Calculated properties

[PBE0] AgO4PSr (space group I-4): computed E_gap = 4.69 eV
[vdW-DF3-opt2] Na2LaScSeS3 (space group Pm), +1% biaxial strain in the (010) plane: strain energy Es = 1.263 meV/atom, average in-plane stress (tensile positive) = 0.901 GPa
[r2SCAN] FNa3Te (space group Pm-3m), under an applied pressure of 2 GPa (remark: without LO-TO splitting): top zone-centre optical mode = 280 cm^-1
[r2SCAN+rVV10] NiRuTa2 (space group P4/mmm): density of states within about 0.2 eV of the Fermi energy = 0.791 states/eV per atom, avg. Fermi velocity vF = 5.079 10⁵ m/s
[r2SCAN] Al2In3P4Sb (space group R3m): formation energy from the elements = -0.40 eV atom⁻¹
[SevenNet-l3i5 (machine-learned potential)] Al5As3Se3 (space group Pmm2): Hill-averaged shear modulus GH = 21.82 GPa, E_Hill = 56.02 GPa, Poisson's ratio (Voigt–Reuss–Hill average) = 0.283, aggregate compressional wave velocity VP = 4.457 km s⁻¹, S-wave velocity of the polycrystalline material = 2.450 km s⁻¹, Debye temperature from elastic constants = 278.9 K
[HSEsol] CaCoGaLa (space group F-43m) (remark: not the ground state; without LO-TO splitting): top zone-centre optical mode = 187 cm^-1
[HISS] half-Heusler CoNbSb, at the lattice parameters of CoZnSb (remark: doubtful: the cells may be in different spin or electronic states, so their differences needn't come from the stated change): density of states within about 0.2 eV of the Fermi energy = 0.467 states/eV per atom